InGaZnO4 (amorphous, low density, 4.75 g/cm³), O atom (bonded to 1 In, 1 Ga and 1 Zn; 3.74 Å from the defect) at an O vacancy (charge 0; the missing O was bonded to 1 In and 3 Zn; nearest metals Zn at 1.6 Å, In at 1.6 Å, Zn at 2.3 Å, Zn at 3.0 Å and Zn at 3.1 Å) by r2SCAN (remark: not checked against measurements; a learned potential made the glass; includes a lasting rearrangement of the glass; with the core hole its sign may differ) => initial-state oxygen 1s core-electron binding energy minus its mean value in the film without defects 0.15 eV, initial-state chemical shift of the O 1s XPS binding energy from the same atom's defect-free value -0.33 eV
amorphous In-Zn oxide (In:Zn = 1:1), O atom (bonded to 3 In and 1 Zn; 2.78 Å from the defect) at an O vacancy (charge 0; the missing O was bonded to 4 In; nearest metals In at 1.9 Å, In at 2.1 Å, In at 2.2 Å, In at 2.4 Å and Zn at 3.5 Å) by r2SCAN (remark: not checked against measurements; a learned potential made the glass; it may ionize in a larger cell; with the core hole its sign may differ) => initial-state oxygen 1s core-electron binding energy minus its mean value in the film without defects 0.06 eV, initial-state chemical shift of the O 1s XPS binding energy from the same atom's defect-free value 0.10 eV
amorphous phase of In-Ga-Zn-O with 3:1:2 cation stoichiometry, O atom (bonded to 2 In, 1 Ga and 1 Zn; 3.94 Å from the defect) at an O vacancy (charge 0; the missing O was bonded to 4 In; nearest metals In at 1.7 Å, In at 2.1 Å, In at 2.2 Å, In at 2.4 Å and Ga at 3.4 Å) by r2SCAN (remark: not checked against measurements; a learned potential made the glass; includes a lasting rearrangement of the glass; with the core hole its sign may differ) => initial-state oxygen 1s core-electron binding energy minus its mean value in the film without defects 0.00 eV, initial-state chemical shift of the O 1s XPS binding energy from the same atom's defect-free value -0.07 eV
amorphous phase of In-Ga-Zn-O with 1:3:6 cation stoichiometry, O atom (bonded to 1 Ga and 3 Zn; to 1 Ga and 4 Zn without the defect; 2.71 Å from the defect) at interstitial H (charge -1; as H on metal; nearest metals Zn at 1.6 Å, Zn at 1.7 Å, Ga at 2.3 Å, Zn at 2.9 Å and Zn at 3.0 Å) by r2SCAN (remark: not checked against measurements; a learned potential made the glass; usually not the lowest form at this charge; without the cell's charged background, about 0.2 eV higher per unit of positive charge; with the core hole its sign may differ) => initial-state oxygen 1s core-electron binding energy minus its mean value in the film without defects -0.38 eV, initial-state chemical shift of the O 1s XPS binding energy from the same atom's defect-free value 0.01 eV
amorphous In-Ga-Zn oxide (In:Ga:Zn = 1:3:2), O atom (neighbours Ga at 1.91 Å (which has 4 O), In at 2.14 Å (5 O), In at 2.14 Å (5 O), Zn at 2.43 Å (4 O); 2.69 Å from the defect) at an O vacancy holding one H (charge -1; as H on metal; the missing O was bonded to 1 In and 2 Ga; nearest metals Ga at 1.5 Å, Ga at 1.7 Å, In at 2.7 Å, Zn at 3.1 Å and In at 3.5 Å) by r2SCAN (remark: not checked against measurements; a learned potential made the glass; metals trap two of the electrons, and in HSE06 such forms are almost never as stable as charge +1; without the cell's charged background, about 0.2 eV higher per unit of positive charge; with the core hole its sign may differ) => initial-state oxygen 1s core-electron binding energy minus its mean value in the film without defects -0.38 eV, initial-state chemical shift of the O 1s XPS binding energy from the same atom's defect-free value -0.85 eV
amorphous phase of In-Ga-Zn-O with 4:2:3 cation stoichiometry, O atom (bonded to 3 In and 1 Zn; to 2 In and 1 Zn without the defect; 3.58 Å from the defect) at an O vacancy (charge 0; the missing O was bonded to 3 In and 1 Zn; nearest metals Zn at 1.8 Å, In at 2.1 Å, In at 2.6 Å, In at 2.7 Å and Ga at 3.1 Å) by r2SCAN (remark: not checked against measurements; a learned potential made the glass; with the core hole its sign may differ) => initial-state oxygen 1s core-electron binding energy minus its mean value in the film without defects -0.14 eV, initial-state chemical shift of the O 1s XPS binding energy from the same atom's defect-free value 0.10 eV
amorphous In-Ga-Zn oxide (In:Ga:Zn = 3:2:1), O atom (bonded to 1 In, 2 Ga and 1 Zn; 3.64 Å from the defect) at interstitial H (charge -1; as a hydroxyl; nearest metals Zn at 2.6 Å, Ga at 2.6 Å, In at 2.8 Å, Ga at 2.9 Å and Zn at 3.3 Å) by r2SCAN (remark: not checked against measurements; a learned potential made the glass; metals trap two of the electrons, and in HSE06 such forms are almost never as stable as charge +1; includes a lasting rearrangement of the glass; without the cell's charged background, about 0.2 eV higher per unit of positive charge; with the core hole its sign may differ) => initial-state oxygen 1s core-electron binding energy minus its mean value in the film without defects 0.83 eV, initial-state chemical shift of the O 1s XPS binding energy from the same atom's defect-free value -0.29 eV
amorphous phase of In-Ga-Zn-O with 1:2:1 cation stoichiometry, O atom (bonded to 1 In and 2 Ga; 3.90 Å from the defect) at an O vacancy holding one H (charge -1; as H on metal; the missing O was bonded to 1 Ga and 3 Zn; nearest metals Zn at 1.7 Å, Zn at 1.8 Å, Zn at 2.3 Å, Ga at 2.8 Å and In at 3.5 Å) by r2SCAN (remark: not checked against measurements; a learned potential made the glass; metals trap two of the electrons, and in HSE06 such forms are almost never as stable as charge +1; without the cell's charged background, about 0.2 eV higher per unit of positive charge; with the core hole its sign may differ) => initial-state oxygen 1s core-electron binding energy minus its mean value in the film without defects -0.10 eV, initial-state chemical shift of the O 1s XPS binding energy from the same atom's defect-free value 0.10 eV
amorphous phase of In-Ga-Zn-O with 10:1:1 cation stoichiometry, O atom (bonded to 3 In and 1 Zn; 3.27 Å from the defect) at interstitial H (charge -1; as a hydroxyl; nearest metals Zn at 2.3 Å, Ga at 2.4 Å, In at 2.6 Å, In at 2.6 Å and In at 2.9 Å) by r2SCAN (remark: not checked against measurements; a learned potential made the glass; it may ionize in a larger cell; metals trap two of the electrons, and in HSE06 such forms are almost never as stable as charge +1; includes a lasting rearrangement of the glass; without the cell's charged background, about 0.2 eV higher per unit of positive charge; with the core hole its sign may differ) => initial-state oxygen 1s core-electron binding energy minus its mean value in the film without defects -0.30 eV, initial-state chemical shift of the O 1s XPS binding energy from the same atom's defect-free value -0.34 eV
amorphous gallium-zinc oxide (1:5 Ga:Zn), O atom (bonded to 1 Ga and 3 Zn; 3.22 Å from the defect) at an O vacancy (charge 0; the missing O was bonded to 4 Zn; nearest metals Zn at 1.5 Å, Zn at 1.7 Å, Zn at 2.0 Å, Zn at 2.1 Å and Zn at 2.8 Å) by r2SCAN (remark: not checked against measurements; a learned potential made the glass; with the core hole its sign may differ) => initial-state oxygen 1s core-electron binding energy minus its mean value in the film without defects 0.50 eV, initial-state chemical shift of the O 1s XPS binding energy from the same atom's defect-free value 0.11 eV
amorphous In-Ga-Zn oxide (In:Ga:Zn = 2:1:1), O atom (bonded to 2 Ga and 2 Zn; 3.10 Å from the defect) at an O vacancy holding two H (charge +2; as one H on metal and a hydroxyl; the missing O was bonded to 2 Ga and 1 Zn; nearest metals Ga at 1.8 Å, Ga at 1.9 Å, Zn at 2.1 Å, Ga at 2.5 Å and Ga at 3.7 Å) by r2SCAN (remark: not checked against measurements; a learned potential made the glass; without the cell's charged background, about 0.2 eV higher per unit of positive charge; with the core hole its sign may differ) => initial-state oxygen 1s core-electron binding energy minus its mean value in the film without defects 0.52 eV, initial-state chemical shift of the O 1s XPS binding energy from the same atom's defect-free value 0.04 eV
amorphous In-Ga oxide (In:Ga = 3:1), O atom (bonded to 3 In; 3.06 Å from the defect) at interstitial H (charge -1; as a hydroxyl; nearest metals In at 2.6 Å, In at 2.6 Å, In at 3.2 Å, Ga at 3.2 Å and In at 3.3 Å) by r2SCAN (remark: not checked against measurements; a learned potential made the glass; it may ionize in a larger cell; metals trap two of the electrons, and in HSE06 such forms are almost never as stable as charge +1; without the cell's charged background, about 0.2 eV higher per unit of positive charge; with the core hole its sign may differ) => initial-state oxygen 1s core-electron binding energy minus its mean value in the film without defects -0.49 eV, initial-state chemical shift of the O 1s XPS binding energy from the same atom's defect-free value -0.07 eV
In2O3 in the amorphous phase, O atom (of a hydroxyl; neighbours In at 2.18 Å (which has 6 O), In at 2.23 Å (5 O), In at 2.36 Å (6 O); H at 0.984 Å; 0.98 Å from the defect) at interstitial H (charge +1; as a hydroxyl; nearest metals In at 2.5 Å, In at 2.6 Å, In at 2.9 Å, In at 3.1 Å and In at 3.3 Å) by r2SCAN (remark: not checked against measurements; a learned potential made the glass; the structure isn't a minimum in HSE06; without the cell's charged background, about 0.2 eV higher per unit of positive charge; with the core hole its sign may differ) => initial-state oxygen 1s core-electron binding energy minus its mean value in the film without defects 1.27 eV, initial-state chemical shift of the O 1s XPS binding energy from the same atom's defect-free value 1.76 eV
amorphous In-Ga oxide (In:Ga = 1:1), O atom (bonded to 1 In and 2 Ga; 2.68 Å from the defect) at an O vacancy holding two H (charge 0; as two H on metals; the missing O was bonded to 1 In and 2 Ga; nearest metals Ga at 1.9 Å, Ga at 2.0 Å, In at 2.2 Å, In at 3.5 Å and Ga at 3.7 Å) by r2SCAN (remark: not checked against measurements; a learned potential made the glass; with the core hole its sign may differ) => initial-state oxygen 1s core-electron binding energy minus its mean value in the film without defects 0.11 eV, initial-state chemical shift of the O 1s XPS binding energy from the same atom's defect-free value 0.16 eV